DFT results

Within PBEsol, Ru_Si at the coincidence-site interface between C54 TiSi2(001) and bcc-Ta(110) (area per solute atom 1.18 nm², surface unit cell ratio 6:15, rotation angle 10.7°, Ta strain 1.6% and 0.2%, axis convention a < b < c) (remark: not checked against measurements; an idealized interface, with no sites tried inside the Ta) is found to have a minimum segregation energy over all sites, relative to a substitutional site in bulk TiSi2 (negative if bound) of -2.35 eV. W in place of Si at the coincidence-lattice heterointerface of C54 TiSi2(001) and a graphene bilayer (substituting on the most compressed Si site, one solute atom per 0.59 nm², matched at 1:4 surface cells, rotated by 0.1°, graphene strained by -2.8% and -3.4%, with a the shortest axis and c the longest) was studied in r2SCAN+rVV10 (remark: not checked against measurements; an idealized interface, with no sites tried inside the graphene), where its segregation energy relative to a substitutional site in bulk TiSi2 (negative = favorable segregation) equals -0.67 eV.